First-principles data

ZrSi₃O₈ [Fmm2], -1% uniaxial strain along [001]; rigid-ion Morse (force field); strain-induced change in total energy 0.513 meV/atom; σ (uniaxial, tension positive) -0.751 GPa
Hf3GeO8 [P-4m2]; GW (G0W0 from PBE); computed band gap E_g 2.45 eV
TiPtSSe₃ [P3m1], on the lattice of SnPtSSe3; PBE+D3(BJ); nearest-neighbor distance averaged over all atoms 2.532 Å; mean bond length between the Ti site and its 6 nearest neighbours 2.563 Å
GeZr₄O₁₀ [I4/mmm], at 4 GPa; PBEsol; volumetric strain -1.580 %
AlVO₂Se₂ [Cmmm], on the lattice of AlTaO2Se2; PBEsol; electronic density of states near the Fermi level (within about 0.2 eV) 0.689 states/eV per atom; spin polarization P close to the Fermi level 57.86 %; maximum local spin moment 1.161 Bohr magnetons
CdHgZn₂S₄ [Cm], -3% biaxial strain in the (100) plane; HSE06@PBE; computed band gap E_g 1.80 eV
VWS3Se [P3m1]; PW91; magnetic moment 0.13 Bohr magnetons per atom
ordered W₀.₅Mo₀.₅O₃, 2D sheet, +0.75% biaxial strain in its plane; revTPSS (remark: doubtful); valence band maximum below the vacuum level 8.23 eV
Pb2SSe [R-3m], +1% biaxial strain in the (11-20) plane; PET-OMAD-S (machine-learned potential); lowest Γ-point phonon frequency excluding acoustic modes (imaginary reported as negative) 40.76 1/cm
Mg₃S₂Se [P-3m1], -1% biaxial strain in the (11-20) plane; GLLB-SC; computed band gap E_g 4.17 eV
CaCu₃Zn₂ [Cmmm], -2% biaxial strain in the (010) plane; WC; computed band gap E_g 0.00 eV
Sn2GeSiO8 [Pmmm], -0.8% uniaxial strain along [100]; vdW-DF-C09; directional harmonic mean hole mass ⟨1/m_h*⟩⁻¹ 1.618 m₀
TaVCN [P31m]; PET-OMAD-S (machine-learned potential); cell volume per atom 9.8 Å³/atom
tetragonal zirconium dihydride; PBE; product of resistivity and electron mean free path in the ab plane 20.19 10⁻¹⁶ Ω m²; ρλ figure of merit for c-axis transport 18.30 10⁻¹⁶ Ω m²
Li₂SrNb₂O₇ [I4/mmm], +1.5% uniaxial strain along [001]; LDA; m_e* 0.40 m₀
HfWO₅ [I4mm]; MACE-MPA-0 (machine-learned potential); lowest Γ-point phonon frequency excluding acoustic modes (imaginary reported as negative) -131.0 1/cm